| crystal | space group | functional | V/N [A^3/atom] |
|---|---|---|---|
| Co6NiPt | P4/mmm | DFT (PBEsol) | 11 |